GGA-PBEsol predicts that SnHfGeSiO8 [Cmm2] (1/1 SL) has a conduction-band effective mass of 0.33 m_0.

GGA-PBE gives WMoS4 [P-6m2] (remark: doubtful: it includes the strain energy of another functional's geometry) a formation energy per atom of -0.83 eV/atom.

MS2 gives a two-dimensional structure of NiClBr (bilayer, 0° twist, Cl atop Ni) a maximum local spin moment of 1.587 μ_B.

GGA-PBEsol predicts that TaNbCS [Imm2] has an a of 3.040 Å, a b of 3.148 Å, a c of 10.99 Å, a theoretical density of 10.04 g cm⁻³, a mean nearest-neighbor separation of 2.317 Å and a mean bond length at the Ta site for 6-fold coordination of 2.381 Å.

rev-vdW-DF2 predicts that a sheet of WSe2 (two layers, parallel, Se over W) (remark: doubtful) has a conduction band minimum below the vacuum level of 3.90 eV.

CHGNet 0.3.0 (machine-learned potential) predicts that InAl3As2P2 [Amm2] (3 + 3 superlattice) has an average volume per atom of 23.3 A^3/atom.

GGA-PBE predicts that CoNiSi2Ge2 [P4mm] (1 + 1 superlattice) has a theoretical density of 6.205 g cm⁻³, a mean nearest-neighbor separation of 2.375 Å, an a of 3.926 Å, a c of 5.541 Å, a mean bond length at the Si site for 10-fold coordination of 2.601 Å and a mean bond length at the Ge site for 10-fold coordination of 2.652 Å.

SevenNet-l3i5 (machine-learned potential) gives ZrWN2 [P-3m1] (3 + 3 superlattice) an average volume per atom of 11.5 A^3/atom.

PET-OMAD-S (machine-learned potential) predicts that Al3Ga3P2As2Sb2 [Pc] (2 + 2 superlattice) has a shear modulus (VRH average) of 33.29 GPa and a VRH-averaged elastic modulus E of 84.64 GPa.

PBE+D3(BJ) predicts that ZrHfS2Te2 [Pm] has an electronic density of states near the Fermi level (within about 0.4 eV) of 0.227 states/eV per atom.

r2SCAN+D3(BJ) predicts that SnGeS3Se [P3m1] (1/1 SL) (remark: doubtful: it includes the strain energy of another functional's geometry) has a formation energy per atom of -0.36 eV/atom.

GGA-PBEsol gives Mg3P2 [P-3m1] a direction-averaged optical dielectric constant of 9.302 and a direction-averaged n(0) of 3.050.